First-principles data

Fe5PtNi4(110) slab [Pmmm, #47], t_film = 6.3 Å by PBE → density of states within about 0.2 eV of the Fermi energy 0.873 states/eV per atom, spin polarization near the Fermi level -68.29 %, highest spin moment of any atom 2.918 Bohr magnetons
Bi2O2Te(100) slab [I4/mmm, #139], t_film = 3.9 Å by PBE (remark: doubtful: it includes the strain energy of another functional's geometry) → surface energy 0.5 J/m2
WMoS2Se2 [P3m1], Sc substituting for Mo, 1 in 4 by HSE06 (remark: doubtful: the moment doesn't fit the electron count, so bands are partly filled on this k-mesh) → calculated E_LUMO − E_HOMO 0.000 eV, M_tot per cell 2.499 Bohr magnetons, highest spin moment of any atom 0.591 Bohr magnetons
LaNi2SnSi(100) slab [I4mm, #107], t_film = 8.5 Å by PBEsol → density of states within about 0.2 eV of the Fermi energy 0.662 states/eV per atom